Compound; Space group; System; Functional; Remark; E_surf with the bulk solid and H2 molecules as reference states [J/m²]
GeSi7; Cmm2; (010) surface, 4.7 Å film, hydrogen-capped; GGA-PBEsol; doubtful: it includes the strain energy of another functional's geometry; 0.414
SnGe; P6_3mc, No. 186; (11-20)-oriented surface, 4.3 Å layer with hydrogen surface passivation; GGA-PBEsol; -; 0.392